Ta5Ga2Sn (I4/mcm)
functional: DFT (r2SCAN)
avg. Bader charge (Ta): 0.63 e
avg. Bader charge (Ga): -1.01 e
avg. Bader charge (Sn): -1.12 e

BiSc$_{4}$N$_{2}$S (P$\bar{6}$m2, hexagonal)
functional: DFT (r2SCAN)
avg. Bader charge (Bi): -1.00 e
avg. Bader charge (Sc): 1.64 e
avg. Bader charge (N): -2.05 e
avg. Bader charge (S): -1.45 e

Sc$_{2}$Au$_{8}$Al (Immm, orthorhombic)
functional: DFT (r2SCAN)
avg. Bader charge (Sc): 1.73 e
avg. Bader charge (Au): -0.68 e
avg. Bader charge (Al): 2.00 e

La$_{4}$ZnAl$_{3}$ (P4/mmm, tetragonal)
functional: DFT (r2SCAN)
avg. Bader charge (La): 1.11 e
avg. Bader charge (Zn): -1.05 e
avg. Bader charge (Al): -1.13 e

ZnNiTe (R3m, rhombohedral)
functional: r2SCAN+rVV10
avg. Bader charge (Zn): 0.38 e
avg. Bader charge (Ni): -0.15 e
avg. Bader charge (Te): -0.23 e

TlBa$_{2}$MnCl$_{8}$ (P$\bar{1}$, triclinic)
functional: r2SCAN+U+rVV10
avg. Bader charge (Tl): 0.80 e
avg. Bader charge (Ba): 1.62 e
avg. Bader charge (Mn): 1.59 e
avg. Bader charge (Cl): -0.70 e

YPtZn$_{2}$Ga (Imm2, orthorhombic)
functional: DFT (r2SCAN)
avg. Bader charge (Y): 1.80 e
avg. Bader charge (Pt): -1.61 e
avg. Bader charge (Zn): -0.15 e
avg. Bader charge (Ga): 0.10 e

In$_{2}$GaSn (P4/mmm, tetragonal)
functional: DFT (r2SCAN)
avg. Bader charge (In): 0.07 e
avg. Bader charge (Ga): -0.07 e
avg. Bader charge (Sn): -0.07 e

Y$_{2}$Zn$_{5}$Al$_{3}$ (P$\bar{4}$m2, tetragonal)
functional: DFT (r2SCAN)
avg. Bader charge (Y): 1.63 e
avg. Bader charge (Zn): -0.68 e
avg. Bader charge (Al): 0.05 e

Y$_{2}$IrGa$_{6}$ (C2/m, monoclinic)
functional: DFT (r2SCAN)
avg. Bader charge (Y): 1.62 e
avg. Bader charge (Ir): -1.45 e
avg. Bader charge (Ga): -0.30 e

BaAu$_{2}$Zn$_{2}$ (P4/nmm, tetragonal)
functional: DFT (r2SCAN)
avg. Bader charge (Ba): 1.33 e
avg. Bader charge (Au): -0.95 e
avg. Bader charge (Zn): 0.28 e

SrLaIr (P2$_{1}$/m, monoclinic)
functional: DFT (r2SCAN)
avg. Bader charge (Sr): 1.11 e
avg. Bader charge (La): 1.22 e
avg. Bader charge (Ir): -2.32 e